formula & symmetry & system & functional & remark & result \\
\hline
wurtzite ZnO & P63mc & As on O's site & r2SCAN with HSE06 band edges & such peaks were too low in GaN; this method missed its lab check on levels & free-to-bound emission peak (radiative hole capture, initial q = -1) 1.48 eV \\
ScAl7N8 & Cm & Sb on Al's site, an ordered alloy, on the 2a site with 4 N neighbours at a mean 1.91 Å & r2SCAN with HSE06 band edges & a charge may not be stable; such peaks were too low in GaN & free-to-bound emission peak (radiative hole capture, initial q = +1) 1.89 eV \\
c-BN & - & zinc interstitial defect & r2SCAN with HSE06 band edges & a lower state may be missing; the guest may have taken a host atom's site; such peaks were too low in GaN & E$_{em}$ (radiative e⁻ capture, initial charge +1) 0.98 eV \\
4H-SiC & P6$_3$mc & carbon-site beryllium, lattice site of multiplicity 2 and Wyckoff letter a, bonded to 4 Si, bond lengths averaging 1.89 Å & r2SCAN with HSE06 band edges & such peaks were too low in GaN & free-to-bound emission peak (radiative hole capture, initial q = -1) 1.44 eV \\
wurtzite BeO & - & fluorine interstitial defect & r2SCAN with HSE06 band edges & a lower state may be missing; such peaks were too low in GaN & E$_{em}$ (radiative e⁻ capture, initial charge 0) 3.57 eV \\
B-Ta$_2$O$_5$ & - & tantalum-site yttrium & r2SCAN with HSE06 band edges + a polaron self-interaction correction & a charge may not be stable; such peaks were too low in GaN & E$_{em}$ (radiative e⁻ capture, initial charge -1) 2.17 eV \\
zeta-Nb$_2$O$_5$ & - & chlorine interstitial defect & r2SCAN with HSE06 band edges & a lower state may be missing; such peaks were too low in GaN & free-to-bound emission peak (radiative hole capture, initial q = -1) 1.10 eV \\
HfZrO4 & P-1 & interstitial B, an ordered alloy & r2SCAN with HSE06 band edges & a lower state may be missing; such peaks were too low in GaN & free-to-bound emission peak (radiative hole capture, initial q = +1) 1.73 eV \\
alpha-AlF$_3$ & - & aluminum-site zinc & r2SCAN with HSE06 band edges + a polaron self-interaction correction & such peaks were too low in GaN; this method missed its lab check on levels & E$_{em}$ (radiative e⁻ capture, initial charge 0) 4.81 eV \\
CuAu-ordered GaAlAs2 & P-4m2 & Hf on Al's site, an ordered alloy & r2SCAN with HSE06 band edges & such peaks were too low in GaN; this method missed its lab check on levels & free-to-bound emission peak (radiative hole capture, initial q = 0) 1.36 eV \\
monoclinic HfO$_2$ & - & hafnium-site palladium & r2SCAN with HSE06 band edges & a charge may not be stable; such peaks were too low in GaN & E$_{em}$ (radiative e⁻ capture, initial charge -1) 1.20 eV \\
rhombohedral BaTiO$_3$ & - & titanium-site copper & r2SCAN with HSE06 band edges & such peaks were too low in GaN; this method missed its lab check on levels & E$_{em}$ (radiative e⁻ capture, initial charge -1) 1.56 eV \\
cristobalite-like GeSe$_2$ & I$\bar{4}$2d & oxygen interstitial defect & r2SCAN+rVV10 with HSE06 band edges & a lower state may be missing; such peaks were too low in GaN & free-to-bound emission peak (radiative hole capture, initial q = -2) 0.64 eV \\
ferroelectric LiTaO$_3$ & R3c & lithium-site copper & r2SCAN with HSE06 band edges & such peaks were too low in GaN; this method missed its lab check on levels & free-to-bound emission peak (radiative hole capture, initial q = 0) 1.77 eV \\
rutile MgF2 & P42/mnm & Zn on Mg's site & r2SCAN with HSE06 band edges + a polaron self-interaction correction & such peaks were too low in GaN & E$_{em}$ (radiative e⁻ capture, initial charge +1) 5.57 eV \\
GeSi$_3$ & P$\bar{4}$m2 & iron interstitial defect, ordered phase of the alloy & r2SCAN with HSE06 band edges & a lower state may be missing; such peaks were too low in GaN; this method missed its lab check on levels & E$_{em}$ (radiative e⁻ capture, initial charge +1) 0.47 eV \\
GaN & - & molybdenum interstitial defect & r2SCAN with HSE06 band edges & a lower state may be missing; an unsure finite-size correction; such peaks were too low in GaN & E$_{em}$ (radiative e⁻ capture, initial charge +3) 1.08 eV \\
B$_4$C & Cm & carbon-site hydrogen, lattice site of multiplicity 2 and Wyckoff letter a, bonded to 4 B, bond lengths averaging 1.56 Å & r2SCAN with HSE06 band edges & such peaks were too low in GaN; this method missed its lab check on levels & E$_{em}$ (radiative e⁻ capture, initial charge 0) 2.15 eV \\
hexagonal MoSi$_2$ & - & sodium interstitial defect & r2SCAN with HSE06 band edges & an unsure finite-size correction; the carriers may be the host's own; a lower state may be missing; such peaks were too low in GaN; this method missed its lab check on levels & E$_{em}$ (radiative e⁻ capture, initial charge +1) 0.21 eV \\
2H-MoSe$_2$ & - & molybdenum-site lanthanum & r2SCAN+rVV10 with HSE06 band edges & the carriers may be the host's own; not converged with the cell's size; such peaks were too low in GaN; this method missed its lab check on levels & E$_{em}$ (radiative e⁻ capture, initial charge 0) 0.92 eV \\
InP & - & indium-site arsenic & r2SCAN+rVV10 with HSE06 band edges & such peaks were too low in GaN & free-to-bound emission peak (radiative hole capture, initial q = 0) 0.65 eV \\
C & Fd-3m & La on C's site & r2SCAN with HSE06 band edges & not converged with the cell's size; such peaks were too low in GaN; this method missed its lab check on levels & free-to-bound emission peak (radiative hole capture, initial q = -1) 2.51 eV \\
cubic Y2O3 & Ia-3 & Al on Y's site, on the 8a site with 6 O neighbours at a mean 2.28 Å & r2SCAN with HSE06 band edges + a polaron self-interaction correction & such peaks were too low in GaN & E$_{em}$ (radiative e⁻ capture, initial charge +1) 3.23 eV \\
yttrium aluminum garnet (Y$_3$Al$_5$O$_{12}$) & - & tantalum interstitial defect & r2SCAN with HSE06 band edges & a lower state may be missing; an unsure finite-size correction; such peaks were too low in GaN & E$_{em}$ (radiative e⁻ capture, initial charge +5) 2.25 eV \\
In3AlAs4 & P-43m & Ru on Al's site, an ordered alloy & r2SCAN+rVV10 with HSE06 band edges & such peaks were too low in GaN & free-to-bound emission peak (radiative hole capture, initial q = 0) 0.66 eV \\
corundum (Al$_2$O$_3$) & - & aluminum-site calcium & r2SCAN with HSE06 band edges + a polaron self-interaction correction & such peaks were too low in GaN; this method missed its lab check on levels & E$_{em}$ (radiative e⁻ capture, initial charge 0) 4.69 eV \\
Al$_7$BN$_8$ & Cm & boron-site beryllium, ordered phase of the alloy & r2SCAN with HSE06 band edges + a polaron self-interaction correction & such peaks were too low in GaN; this method missed its lab check on levels & E$_{em}$ (radiative e⁻ capture, initial charge 0) 2.98 eV \\
wurtzite CdS & - & sulfur-site nitrogen & r2SCAN+rVV10 with HSE06 band edges & such peaks were too low in GaN; this method missed its lab check on levels & E$_{em}$ (radiative e⁻ capture, initial charge 0) 1.40 eV \\
AlN & - & aluminum-site lanthanum & r2SCAN with HSE06 band edges + a polaron self-interaction correction & such peaks were too low in GaN & E$_{em}$ (radiative e⁻ capture, initial charge +1) 4.02 eV \\
Cu$_2$O & Pn$\bar{3}$m & sodium interstitial defect & r2SCAN with HSE06 band edges & a lower state may be missing; such peaks were too low in GaN & free-to-bound emission peak (radiative hole capture, initial q = 0) 1.29 eV \\
zinc-blende GeSi & F$\bar{4}$3m & germanium-site barium & r2SCAN with HSE06 band edges & not converged with the cell's size; such peaks were too low in GaN & E$_{em}$ (radiative e⁻ capture, initial charge 0) 0.41 eV \\
AlAs & - & boron interstitial defect & r2SCAN with HSE06 band edges & a lower state may be missing; such peaks were too low in GaN & free-to-bound emission peak (radiative hole capture, initial q = 0) 0.90 eV \\